First-principles data

Q: What does r2SCAN molecular dynamics give for one impact of a neutral 6.8 eV Xe atom on bare Pt(111) slab (polar angle of incidence 45°, impact parameters of 1.08 Å and 1.87 Å with respect to two first-layer Pt atoms, surface temperature 0 K, depth counted downward from the top host atom) (remark: one trajectory, not a mean)?
A: The E_kin,slab(t = 369.2 fs) is 1.46 eV.

Q: What does r2SCAN molecular dynamics give for one impact of a neutral 8 eV He atom on bare W(100) slab (θ = 0° from the surface normal, impact parameter b = 1.36 Å (W, top layer) and 1.23 Å (W, depth 1.5 Å), T_slab = 0 K, depth = 0 at the topmost host atom, negative above) (remark: one trajectory, not a mean)?
A: The E_kin,slab(t = 100.5 fs) is 0.32 eV.

Task: estimate the r2SCAN molecular dynamics result for one impact of a neutral 25 eV He atom on clean (-111) surface of monoclinic HfO2 (incident along the normal, aimed at a point 0.1 Å from the highest Hf atom, on a line that passes 1.69 Å from O at the top and 0.10 Å from Hf 0.9 Å below the top, slab at 0 K, depths below the host's highest atom, negative above it) (remark: one trajectory, not a mean).
Answer: E_kin,slab(t = 13.4 fs) 2.07 eV, E_kin,slab(t = 15.4 fs) 2.02 eV, E_kin,slab(t = 17.3 fs) 1.95 eV and E_kin,slab(t = 57.4 fs) 0.78 eV

Q: What does r2SCAN molecular dynamics give for one impact of a neutral 25 eV Ar atom on Si(100)-(2×1), with one Cl on each dimer atom (incident along the normal, on a line that passes 0.51 Å from Cl 1.9 Å above the top and 0.27 Å from Si at the top, slab at 0 K, depths below the host's highest atom, negative above it) (remark: one trajectory, not a mean)?
A: The E_kin,slab(t = 1.2 fs) is 0.00 eV, the E_kin,slab(t = 7.1 fs) is 0.00 eV, the E_kin,slab(t = 13.1 fs) is 0.02 eV, the E_kin,slab(t = 19.4 fs) is 0.68 eV, the E_kin,slab(t = 24.1 fs) is 4.37 eV and the E_kin,slab(t = 29.8 fs) is 12.82 eV.

Q: What does r2SCAN molecular dynamics give for one impact of a neutral 50 eV Ar atom on rearranged form of amorphous SiO2 with F (incident along the normal, aimed at a point 0.1 Å from the middle of the widest gap between the top atoms, on a line that passes 1.84 Å from F 0.5 Å below the top and 1.56 Å from O 1.2 Å below the top, slab at 0 K, depths below the host's highest atom, negative above it) (remark: one trajectory, not a mean; a learned potential made the glass)?
A: The E_kin,slab(t = 0.8 fs) is 0.00 eV, the E_kin,slab(t = 5 fs) is 0.00 eV, the E_kin,slab(t = 9.2 fs) is 0.01 eV, the E_kin,slab(t = 13.5 fs) is 0.17 eV, the E_kin,slab(t = 17.9 fs) is 1.44 eV and the E_kin,slab(t = 22.5 fs) is 4.26 eV.